Calculations on a Pca2_1 Hf₀.₅Zr₀.₅O₂ (100) slab in vacuum (6 cation layers) (polarization on c, alternating Hf and Zr layers, (1×2) cell, bare surfaces, 1 Ca-for-Hf substitution and 1 O vacancy per 51 Å² cell, dopants in the middle layers) with r2SCAN on r2SCAN+rVV10 geometries (remark: not checked against measurements; the doped film is only metastable; includes a rearrangement of a face) yield a solution energy per Ca, taking up rock-salt CaO and giving off monoclinic HfO₂ of 1.190 eV per Ca. With HSE06 on r2SCAN geometries, we obtain for an O atom (bonded to 1 In and 2 Ga; 3.34 Å from the defect) at interstitial H (charge -1; as a hydroxyl; nearest metals Ga at 2.6 Å, Ga at 2.6 Å, Ga at 2.8 Å, Ga at 2.8 Å and In at 3.0 Å) in amorphous In-Ga oxide (In:Ga = 1:5) (remark: such values missed their lab check; a learned potential made the glass; the structure isn't a minimum in HSE06; metals trap two of the electrons, and in HSE06 such forms are almost never as stable as charge +1; includes a lasting rearrangement of the glass) a ¹⁷O QCC (C_Q) of 4.99 MHz. With PBE0-D3(BJ)//ωB97X-D3(BJ), we obtain for TiBr₂I₂ + HI → TiBrI₃ + HBr (gas-phase protonolysis) (remark: the same calculation in ωB97M-V missed its lab check on activation energies) an enthalpy of activation at 298 K (singlet pathway, from separated reactants) of 45.1 kJ/mol. With PBEsol on HSE06 geometries, we obtain for S on N's site next to Zr on Al's site in wurtzite AlN (space group P63mc) (charge +1, spin 1/2, about Cs symmetry, nucleus: Al with 3 N at 1.85 to 1.86 Å and 1 S at 2.20 Å, 3.75 Å from the atom with the most spin, mean of 2 alike) a ²⁷Al CQ of 12.0 MHz and an integrated spin magnetization in the atom's Voronoi volume of 0.007 electrons. With LAK on r2SCAN geometries, we obtain for an O atom (bonded to 1 In and 3 Ga at 1.92 to 2.43 Å) in amorphous 2:3:1 indium-gallium-zinc oxide (no defects, quench #6) (remark: such values missed their lab check; a learned potential made the glass) a ¹⁷O QCC (C_Q) of 2.63 MHz. Calculations on an ordered monolayer of the phosphonic acid C18H39O3P (R-PO(OH)2 → RPO3H* + ½ H2, R = octadecyl) on bare Nb(110) with optB88-vdW on rev-vdW-DF2 geometries (remark: this kind of calculation missed its lab check) yield a surface coverage that minimizes the energy per molecule (out of 3.72, 4.34 and 5.21) of 3.72 molecules/nm². Calculations on the reaction Ga* + 3 F* + HCOOH(g) → GaF2(HCOO)(g) + HF(g) at the added Ga atom (originally bonded to 6 F) on GaF₃(01-12) with one added GaF₃ unit (2.01 nm² slab cell) with rev-vdW-DF2//r2SCAN+rVV10 (remark: r2SCAN+rVV10 missed its lab check on which materials etch) yield an overall energy of reaction per atom etched of 1.77 eV. With r2SCAN+rVV10, we obtain for the band of the symmetric Ge-O stretch of OH bonded to Ge (one mode per cell) at the reacting site before the step Ge-O-H* + Hf(NMe2)4 → Ge-O-Hf(NMe2)3* + HNMe2 (earlier: GeCl4 binds at O-H and loses Cl as HCl, then H2O replaces the grafted group's Cl with OH, releasing HCl (three times)) on low-cristobalite SiO₂(101) (single-silanol coverage: 4.9 nm⁻²) (1.6 nm² per periodic cell) (remark: not checked against measurements; less sure, as it couples to atoms that were held) a surface-normal component of the infrared intensity per cell of 4.2 km/mol.